{"compound": "Nb", "experiment": "bulk modulus = 170 GPa (bcc)", "method": "LDA", "bulk modulus [GPa]": 190}